{"compound": "F in an interstitial site at the commensurate Al3Sc(111)/TaN(0001) interface, TaN in the WC-type structure with N termination", "system": "preferred interstitial site, one solute in every 0.87 nm², 1:4 surface cells coincident, 0° twist, TaN lattice strained by -1.6% and -1.6%", "method": "r2SCAN", "remark": "not checked against measurements; an idealized interface, with no sites tried inside the TaN", "ΔE_seg (bulk interstitial reference in Al3Sc, negative = segregation favored) [eV]": -1.13}
{"compound": "interstitial F atom at the Al3Sc(111) / N-terminated wz-AlN(000-1) coincidence heterointerface", "system": "1.16 nm² of interface per solute atom, surface cell ratio 4:13, relative rotation 13.9°, residual AlN strain 3.2% / 3.2%", "method": "RPBE", "remark": "not checked against measurements; an idealized interface, with no sites tried inside the AlN", "segregation energy for the energetically preferred site, interstitial solute in bulk Al3Sc as reference (negative = stable segregation) [eV]": -2.09}